Calculated properties

MgHgSeTe (Pmm2), neutral tellurium-on-selenium antisite (TeSe), 32-site supercell, all Δμ = 0 relative to the elemental phases | GGA-PBEsol | formation energy 0.42 eV
Y2Rh3Au (R-3m) | LDA | density of states within about 0.4 eV of the Fermi energy 0.805 states/eV per atom
SrPtAu11 (P-1), neutral Au vacancy (site 7 of 7), 26-atom cell | r²SCAN | mean radial displacement of the defect's first coordination shell (positive outward) -0.030 Å | greatest distance moved by any host atom 0.194 Å
NaLiB12C2 (Pm) | PET-MAD-S 1.6 (machine-learned potential) | E_f -0.22 eV/atom
BaMgAg2V2O8 (P-3), Zr substituting for V, 25% Zr | B1WC | calculated largest energy gap near the Fermi level 2.598 eV | net spin magnetisation per cell 1 Bohr magnetons | largest on-site spin moment 0.340 Bohr magnetons
Ti3Nb2Al2 (R-3m), (10-11) surface, 7.6 Å film | rev-vdW-DF2 | density of states within about 0.2 eV of the Fermi energy 1.357 states/eV per atom
HfZr3Nb, (010) film, about 14 Å thick (on the ordered crystal's own axes), with Ti for the outermost Zr | HSE03 | E_vac − EF 3.93 eV
AgCu5(010) surface (Cmmm), 5.5 Å slab | HISS | calculated band gap 0.00 eV
Zn4SSeTe2 (I-42m) | HSE (remark: doubtful: it includes the strain energy of another functional's geometry) | E_f -0.71 eV/atom
MgRh4Se8 (F-43m) | r²SCAN+SOC | density of states within about 0.4 eV of the Fermi energy 0.605 states/eV per atom
GaSiGe2C3N (Pm) | RPA@r²SCAN | excess enthalpy over a mechanical mixture of Pm GaSi3C3N and Pm GaGe3C3N 18.25 meV atom⁻¹
ReTe2 (Pa-3) | r²SCAN | a 6.527 Å | volumetric mass density 10.54 g/cm^3 | average nearest-neighbor distance ⟨dNN⟩ 2.691 Å | shortest interatomic contact 2.691 Å [observed: ReTe2 (orthorhombic, Pbca): density 9.712 g/cm³ (calculated from lattice constants)]
Rb2LiAlF6 (P-3m1) | SevenNet-l3i5 (machine-learned potential) | polycrystalline shear modulus in the Voigt-Reuss-Hill approximation 7.48 GPa | Young's modulus (Voigt–Reuss–Hill average) 20.21 GPa | elastic constant C11 43.55 GPa | elastic constant C12 15.20 GPa | elastic constant C13 2.09 GPa | elastic constant C33 78.48 GPa
Rb2MnI6 (Fm-3m) | r²SCAN | E_f -1.19 eV/atom
TiPtNiZn (I-4m2) | rMS-RPBEl (remark: doubtful: the average over energy may be far from the value at the Fermi level itself, and can even change the other way) | density of states within about 0.2 eV of the Fermi energy 0.404 states/eV per atom
NaGaO2 (Pna21) | HSE | calculated band gap 4.65 eV
Mo2RhCo (Pmmm) | GAM | calculated band gap 0.00 eV
geikielite (MgTiO3) | HSE12s | calculated largest energy gap near the Fermi level 5.598 eV | calculated E_gap (HOMO-LUMO) 5.598 eV [observed: band gap 3.7 eV (298 K)]
Zr5Sb3 (P63/mcm), neutral native antimony interstitial (Sb(i)), supercell size: 48 atoms | GGA-PBEsol | density of states within about 0.4 eV of the Fermi energy 0.748 states/eV per atom
Ir2CoPt (R3m) | GGA-PBEsol | atomic volume 13.5 A^3/atom
MnAl(101) surface (P4/mmm), 12.8 Å slab | PET-OMat-S (machine-learned potential) | surface energy per unit area 1.67 J/m^2
ScFe4Si2 (P42/mnm) | LDA | calculated band gap 0.00 eV
SOD-ZnO, neutral vacancy on the oxygen sublattice (VO), supercell size: 24 atoms | HSE | calculated largest energy gap near the Fermi level 3.000 eV | calculated E_gap (HOMO-LUMO) 3.000 eV [observed: undoped ZnO (P63mc): band gap 3.2 eV (bulk)]
Au3Al3SeS5 (Cm) | MACE-MPA-0 (machine-learned potential) | atomic volume 20.4 A^3/atom